DFT results

At the transition-state theory on r²SCAN+rVV10 level, the reaction Ru(tmm)(CO)3 → Ru(tmm)(CO)2* + CO (Ru(tmm)(CO)3 = tricarbonyl(trimethylenemethane)ruthenium) at a full inhibitor layer of bis(dimethylamino)dimethylsilane (bound by SiMe2(NMe2)2 + H* → SiC4H12N* + C2H7N; 1.4 per nm²), less one molecule per cell, on Cu2O(100) with a bridging OH density of 5.6 nm⁻², as a model of the native oxide on Cu (1.43 nm² cell, gas at 10 Pa) (remark: not checked against measurements; an unconfirmed saddle; with estimated vibrations) shows an Arrhenius activation energy for reaction from the adsorbed state (250 °C) of 1.22 eV, a log₁₀ of the Arrhenius prefactor for the surface reaction starting from the adsorbed state, in s⁻¹, at 250 °C of 13.0, a log10 of the rate constant from the adsorbed state in s⁻¹ at 250 °C of 1.3, a common logarithm of the rate coefficient for the reverse process (per second) at 250 °C of 7.5 and a log10 of the reactive sticking probability at 250 °C of -9.9.
According to transition-state theory on r²SCAN+rVV10, the reaction AlMe3 → C3H8Al* + H* (by C-H scission; AlMe3 = trimethylaluminium) at a full inhibitor layer of acetic acid (bound by AcOH → C2H3O2* + ½ H2; 7.6 per nm²), less one molecule per cell, on bare Ru(0001) (1.57 nm² cell, gas at 10 Pa) (remark: not checked against measurements; an unconfirmed saddle; the inhibitors move aside, over an unknown barrier; with estimated vibrations) has an Arrhenius activation energy for reaction from the adsorbed state (250 °C) of 0.23 eV, a log₁₀ of the Arrhenius prefactor for the surface reaction starting from the adsorbed state, in s⁻¹, at 250 °C of 13.1, a log10 of the rate constant from the adsorbed state in s⁻¹ at 250 °C of 10.9, a common logarithm of the rate coefficient for the reverse process (per second) at 250 °C of 5.9 and a log10 of the reactive sticking probability at 250 °C of -0.8.
At the transition-state theory on optB88-vdW//r²SCAN+rVV10 level, the reaction [C5HF6O2]* + Mo(CO)6 → [C5HF6O2]Mo(CO)5* + CO at a full inhibitor layer of hexafluoroacetylacetone (enol) (bound by Hhfac + OH* → C5HO2F6* + H2O; 2.7 per nm²), less one molecule per cell, on amorphous Al2O3 with 7.2 OH per nm² (1.11 nm² cell, gas at 10 Pa) (remark: not checked against measurements; one patch of a glass that a learned potential made; the slab has a lower form; with estimated vibrations) shows an Arrhenius activation energy for reaction from the adsorbed state (250 °C) of 1.84 eV, a log10 of the rate constant from the adsorbed state in s⁻¹ at 250 °C of -5.5, a common logarithm of the rate coefficient for the reverse process (per second) at 250 °C of 12.1 and a log10 of the reactive sticking probability at 250 °C of -16.2.
At the transition-state theory on rev-vdW-DF2//r²SCAN+rVV10 level, the reaction MoCl5 → MoCl5* (between the inhibitors) at a full inhibitor layer of iodoethane (bound by EtI → C2H4* + I* + ½ H2; 2.7 per nm²) on bare tungsten(110) (1.48 nm² cell, gas at 10 Pa) (remark: not checked against measurements; from a constrained structure, not a true saddle; the adsorbed precursor is ionized, so this holds only at about one per cell; the inhibitors move aside, over an unknown barrier; the top may be a constrained point on the way into the layer; with estimated vibrations) shows an Arrhenius activation energy for reaction from the adsorbed state (400 °C) of 0.20 eV, a log10 of the rate constant from the adsorbed state in s⁻¹ at 400 °C of 10.7 and a log10 of the one-way (forward) rate per site in s⁻¹ at 400 °C, with no reverse reaction of 4.1.
According to transition-state theory on rev-vdW-DF2//r²SCAN+rVV10, the reaction N-H* + Ru(tmm)(CO)3 → N-Ru(CO)3(tmm·H)* (Ru(tmm)(CO)3 = tricarbonyl(trimethylenemethane)ruthenium) at a full inhibitor layer of CF3COOH (bound by CF3COOH + NH2* → C2O2F3* + NH3; 3.4 per nm²), less one molecule per cell, on a-Si3N4 with 4.3 NH2/nm² and 4.3 NH/nm² (1.16 nm² cell, gas at 10 Pa) (remark: not checked against measurements; from a constrained structure, not a true saddle; its edge-sharing tetrahedra may be unusually reactive; one patch of a glass that a learned potential made; the slab has a lower form; the true top may be higher; with estimated vibrations) has an Arrhenius activation energy for reaction from the adsorbed state (250 °C) of 1.20 eV, a log10 of the rate constant from the adsorbed state in s⁻¹ at 250 °C of 1.6, a common logarithm of the rate coefficient for the reverse process (per second) at 250 °C of 8.5 and a log10 of the one-way (forward) rate per site in s⁻¹ at 250 °C, with no reverse reaction of -7.0.
According to transition-state theory on rev-vdW-DF2//r²SCAN+rVV10, the reaction MoCl5 → MoCl4* + Cl* at a full inhibitor layer of acetylacetone (enol) (bound by Hacac → C5H7O2* + H*; 2.6 per nm²), less one molecule per cell, on clean C54-TiSi2(001) surface (1.57 nm² cell, gas at 10 Pa) (remark: not checked against measurements; from a constrained structure, not a true saddle; the inhibitors move aside, over an unknown barrier; the slab has a lower form; with estimated vibrations) has an Arrhenius activation energy for reaction from the adsorbed state (400 °C) of 0.30 eV, a log10 of the rate constant from the adsorbed state in s⁻¹ at 400 °C of 11.0 and a log10 of the one-way (forward) rate per site in s⁻¹ at 400 °C, with no reverse reaction of 4.1.
According to transition-state theory on HSE06-D3(BJ)//r²SCAN+rVV10, the reaction [C6H6N]* + HfCp2Me2 → Me* + [C6H6N]Hf(C5H5)2Me (HfCp2Me2 = bis(cyclopentadienyl)dimethylhafnium) at a full inhibitor layer of aniline (bound by aniline + OH* → C6H6N* + H2O; 4.2 per nm²) on a-HfO2 with an OH site density of 6.7 sites/nm² (1.19 nm² cell, gas at 10 Pa) (remark: not checked against measurements; one patch of a glass that a learned potential made; with estimated vibrations) has an Arrhenius activation energy for reaction from the adsorbed state (250 °C) of 2.43 eV, a log10 of the rate constant from the adsorbed state in s⁻¹ at 250 °C of -12.1, a common logarithm of the rate coefficient for the reverse process (per second) at 250 °C of -9.8, an Arrhenius desorption energy E_des of the gaseous product, T = 250 °C of 1.02 eV, a log10 of the desorption rate constant of the gaseous product in s⁻¹ at 250 °C of 9.9 and a log10 of the reactive sticking probability at 250 °C of -24.1.
According to transition-state theory on rev-vdW-DF2//r²SCAN+rVV10, the reaction [C6H6N]* + SiH2I2 → I* + [C6H6N]SiH2I at a full inhibitor layer of aniline (bound by aniline → C6H6N* + ½ H2; 5.4 per nm²), less one molecule per cell, on bare copper(111) (1.48 nm² cell, gas at 10 Pa) (remark: not checked against measurements; from a constrained structure, not a true saddle; the top may be a constrained point on the way into the layer; with estimated vibrations) has an Arrhenius activation energy for reaction from the adsorbed state (400 °C) of 1.06 eV, a log10 of the rate constant from the adsorbed state in s⁻¹ at 400 °C of 6.2, a common logarithm of the rate coefficient for the reverse process (per second) at 400 °C of -7.9 and a log10 of the reactive sticking probability at 400 °C of -9.1.
According to transition-state theory on optB88-vdW//r²SCAN+rVV10, the reaction O-H* + Mo(NtBu)2(NMe2)2 → O-Mo(NtBu)2(NMe2)* + HNMe2 (Mo(NtBu)2(NMe2)2 = bis(tert-butylimido)bis(dimethylamido)molybdenum) at a full inhibitor layer of bis(dimethylamino)dimethylsilane (bound by SiMe2(NMe2)2 + H* → SiC4H12N* + C2H7N; 2.1 per nm²) on amorphous SiO2 with 4.1 OH per nm² (1.45 nm² cell, gas at 10 Pa) (remark: not checked against measurements; from a constrained structure, not a true saddle; one patch of a glass that a learned potential made; the slab has a lower form; with estimated vibrations) has an Arrhenius activation energy for reaction from the adsorbed state (250 °C) of 0.94 eV, a log10 of the rate constant from the adsorbed state in s⁻¹ at 250 °C of -1.2, a common logarithm of the rate coefficient for the reverse process (per second) at 250 °C of 8.2 and a log10 of the reactive sticking probability at 250 °C of -11.0.
At the transition-state theory on optB88-vdW//r²SCAN+rVV10 level, the reaction O-H* + Mo(NtBu)2(NMe2)2 → O-Mo(NtBu)2(NMe2)* + HNMe2 (Mo(NtBu)2(NMe2)2 = bis(tert-butylimido)bis(dimethylamido)molybdenum) on a-TiO2 with an OH site density of 4.1 sites/nm² (1.46 nm² cell, gas at 10 Pa) (remark: r2SCAN+rVV10 missed its lab check on sticking probabilities; a lower path may exist; one patch of a glass that a learned potential made; with estimated vibrations) shows an Arrhenius activation energy for reaction from the adsorbed state (250 °C) of 0.13 eV, a log10 of the rate constant from the adsorbed state in s⁻¹ at 250 °C of 12.6, a common logarithm of the rate coefficient for the reverse process (per second) at 250 °C of 3.2 and a log10 of the reactive sticking probability at 250 °C of 0.0.
At the transition-state theory on r²SCAN+rVV10 level, the reaction Si-H* + Ru(EtCp)2 → Si-Ru(EtCp)* + EtCpH (Ru(EtCp)2 = bis(ethylcyclopentadienyl)ruthenium) at a full inhibitor layer of (dimethylamino)trimethylsilane (bound by SiMe3(NMe2) + H* → SiC3H9* + C2H7N; 3.4 per nm²), less one molecule per cell, on 2×1 reconstruction of Si(100) with one OH and one H coadsorbed on each dimer and OH at the same end of every dimer in a row (1.18 nm² cell, gas at 10 Pa) (remark: not checked against measurements; with estimated vibrations) shows an Arrhenius activation energy for reaction from the adsorbed state (250 °C) of 3.51 eV, a log₁₀ of the Arrhenius prefactor for the surface reaction starting from the adsorbed state, in s⁻¹, at 250 °C of 11.1, a log10 of the rate constant from the adsorbed state in s⁻¹ at 250 °C of -22.7, a common logarithm of the rate coefficient for the reverse process (per second) at 250 °C of 2.8 and a log10 of the reactive sticking probability at 250 °C of -33.1.
According to transition-state theory on optB88-vdW//r²SCAN+rVV10, the reaction O-H* + Ru(EtCp)2 → O-Ru(EtCp)* + EtCpH (Ru(EtCp)2 = bis(ethylcyclopentadienyl)ruthenium) at a full inhibitor layer of trimethoxy(propyl)silane (bound by Si(nPr)(OMe)3 + H* → SiC5H13O2* + CH4O; 1.6 per nm²), less one molecule per cell, on amorphous Ta2O5 with 4.7 OH per nm² (1.27 nm² cell, gas at 10 Pa) (remark: not checked against measurements; from a constrained structure, not a true saddle; one patch of a glass that a learned potential made; the slab has a lower form; with estimated vibrations) has an Arrhenius activation energy for reaction from the adsorbed state (250 °C) of 0.91 eV, a log10 of the rate constant from the adsorbed state in s⁻¹ at 250 °C of 3.3, a common logarithm of the rate coefficient for the reverse process (per second) at 250 °C of 9.6 and a log10 of the one-way (forward) rate per site in s⁻¹ at 250 °C, with no reverse reaction of 1.0.